Calculated properties

With ADP (force field), we obtain for the (10-10) facet of TaCu intermetallic in R-3m (6.5 Å thick film) a surface energy of 1.9 J m-2. Calculations on a (001)-oriented rock-salt MgSe surface in Fm-3m (10.9 Å thick film) with rSCAN yield a surface energy of 0.4 J m-2. Calculations on the (100) facet of manganese antimonide (Mn<sub>2</sub>Sb) in P4/nmm (7.7 Å thick film) with DFT-PBEsol (remark: not the ground state) yield a surface energy of 1.4 J m-2. Calculations on the (11-20) surface of CdInAlO4 in R3m (8.4 Å film) with PBEsol+D3(BJ) (remark: doubtful: it includes the strain energy of another functional's geometry) yield a surface energy of 1.4 J m-2. With DFT-PBEsol, we obtain for the (010) surface of Al4AsSb3 in Cm (8.6 Å film) a surface energy of 0.6 J m-2. Calculations on the (11-20) surface of TaNbN2 in P-6m2 (6.0 Å film) with DFT-PBE yield a surface energy of 2.5 J m-2. Calculations on a (11-20)-oriented 3R-CaSi<sub>2</sub> surface in R-3m (9.5 Å thick film) with DFT-r2SCAN yield a surface energy of 1.2 J m-2. With DFT-r2SCAN, we obtain for the (110) facet of vanadium niobium oxide (VNbO<sub>4</sub>) in I4<sub>1</sub>md (4.7 Å thick film) a surface energy of 1.1 J m-2. Calculations on a (001)-oriented rock-salt YBi surface (18.7 Å thick film) with DFT-PBEsol yield a surface energy of 0.6 J m-2. Calculations on a (100)-oriented Mg<sub>3</sub>H<sub>2</sub>Cl<sub>4</sub> surface in I4/mmm (14.6 Å thick film) with MACE-MPA-0 (machine-learned potential) yield a surface energy of 0.1 J m-2. Calculations on the (100) surface of Ga4AlP5 in I-4 (8.7 Å film) with PET-OMAD-S (machine-learned potential) yield a surface energy of 1.2 J m-2. With PET-OMat-S (machine-learned potential), we obtain for the (001) surface of Fe in Fm-3m (8.5 Å film) a surface energy of 2.6 J m-2. Experimentally, Fe (Im-3m) has a mean surface energy of 1.95 J/m² (in ultra high vacuum or helium). With DFT (LDA), we obtain for the (110) facet of RuCuAl<sub>2</sub> intermetallic in P4/mmm (6.4 Å thick film) (remark: doubtful: it includes the strain energy of another functional's geometry) a surface energy of 2.1 J m-2. With DFT-PBE, we obtain for a (010)-oriented ordered WGe<sub>0.5</sub>Si<sub>1.5</sub> surface in Amm2 (9.1 Å thick film) (remark: doubtful: it includes the strain energy of another functional's geometry) a surface energy of 2.1 J m-2. With DFT-PBE, we obtain for the (001) surface of TiGe2O6 in C2 (5.9 Å film) a surface energy of 1.4 J m-2. Calculations on the (110) facet of Mn<sub>2</sub>IrAu intermetallic in P4/mmm (5.9 Å thick film) with MACE-MPA-0 (machine-learned potential) (remark: not the ground state) yield a surface energy of 1.5 J m-2.